DFT results

formula & symmetry & case & functional & remark & result \\
\hline
GaAl4N5 & Cm, No. 8 & neutral Al vacancy (site 3 of 4), 50-atom cell, from the pure elements & HSE06 & doubtful: it includes the strain energy of another functional's geometry & ΔE_f 9.70 eV \\
spinel MgV2O4 & Fd-3m & Hf substituting for Mg, 1 in 4 & HSE06 & not the ground state & net μ_spin per cell 18 Bohr magnetons; max. atomic spin moment m_s 2.299 Bohr magnetons \\
LaAuCuGa2 & P4/nmm & (110) surface, 4.3 Å film & GGA-PBEsol & - & surface energy σ 1.21 J m-2 \\
Cu2HgSnTe4 & I-42m, No. 121 & Zr dopant on a Hg site, 1 in 4 & HSE06 & doubtful & max. atomic spin moment m_s 0.000 Bohr magnetons \\
Sc2SbBi & Pbcm, No. 57 & Ge dopant on a Bi site, 1 in 8 & r²SCAN & - & electronic DOS in a window of about ±0.4 eV centered on the Fermi energy 0.203 states/eV per atom \\
In6P2As3Sb & P3m1, No. 156 & - & r²SCAN & - & electronic DOS in a window of about ±0.4 eV centered on the Fermi energy 0.442 states/eV per atom \\
cubic perovskite CsCaH3 & - & - & LDA & - & electron band mass 0.42 mₑ \\
CaPd2In7 & I4/mmm, No. 139 & (100)-oriented surface, 4.6 Å film & r²SCAN & - & mean distance to the closest neighbouring atom 2.814 Å; slab thickness between the outermost nuclei 3.385 Å; shortest interatomic distance d_min 2.687 Å \\
ZrVN2 & I41/amd, No. 141 & - & r²SCAN & not the ground state & electronic DOS in a window of about ±0.4 eV centered on the Fermi energy 0.531 states/eV per atom; spin polarisation near the Fermi level 58.31 %; max. atomic spin moment m_s 1.790 Bohr magnetons \\
Y2Sc2CSb2 & I4/mmm, No. 139 & (100)-oriented surface, 11.1 Å film & HSE06 & - & electronic DOS in a window of about ±0.2 eV centered on the Fermi energy 0.648 states/eV per atom \\
Nb2V2N5 & Cm, No. 8 & - & PET-MAD-S 1.6 (machine-learned potential) & - & transverse wave speed c_T in a polycrystalline solid 4.594 km s⁻¹; θ_D^el 697.4 K \\
HNiOCl & Cm, No. 8 & - & PBEsol+DMFT & - & largest persistent d-electron local moment in the paramagnet 1.872 Bohr magnetons; largest instantaneous d-shell magnetic moment 1.906 Bohr magnetons \\
KYSiS4 & P21, No. 4 & - & TASK & - & computed widest DOS gap near the Fermi level E_F 4.056 eV; computed energy gap between occupied and unoccupied states 4.056 eV \\
Bi2FeAlO6 & R-3, No. 148 & Co dopant on a Fe site, 1 in 4 & r2SCAN+rVV10 & not the ground state & substitution energy 1.40 eV \\
ScBiSb2Se6 & - & sheet & HSEsol & doubtful & conduction band minimum below the vacuum level 4.48 eV \\
V3Cr2Ru & P4/mmm, No. 123 & (101)-oriented surface, 11.0 Å film & GGA-PBEsol & - & surface energy σ 3.49 J m-2 \\
MgLaSn6 & P4/mmm, No. 123 & neutral La vacancy, 32-atom cell, from the pure elements & vdW-DF2 & doubtful: it includes the strain energy of another functional's geometry & ΔE_f 1.41 eV \\
Sc2ZrO & P63/mmc, No. 194 & (10-10)-oriented surface, 13.6 Å film & HSE06 & doubtful: it includes the strain energy of another functional's geometry & surface energy σ 1.66 J m-2 \\
VIrCoGa & F-43m, No. 216 & Pd dopant on a Co site, 1 in 8 & GGA-PBEsol & - & substitution energy 0.23 eV \\
TaTiNbMo5 & Fmm2, No. 42 & - & GGA-PBEsol & - & electronic DOS in a window of about ±0.4 eV centered on the Fermi energy 0.729 states/eV per atom; energy relative to the composition-weighted average of TaNb2Mo5 and TaTi2Mo5 in their I4/mmm forms -9.520 meV/atom \\
Pt3Au2 & P-3m1, No. 164 & neutral Au vacancy, 35-atom cell, Au-rich & HSE06 & doubtful: it includes the strain energy of another functional's geometry & ΔE_f 0.74 eV \\
BiTaO4 & Cm, No. 8 & (010)-oriented surface, 5.9 Å film & r²SCAN & - & surface energy σ 0.54 J m-2 \\
La2Pd4P3 & I-4m2 & (100) surface, 6.2 Å film & r²SCAN & - & work function Φ 3.94 eV \\
SrVAlS4 & P4/nbm & - & GGA-PBEsol & - & compression modulus 37 GPa \\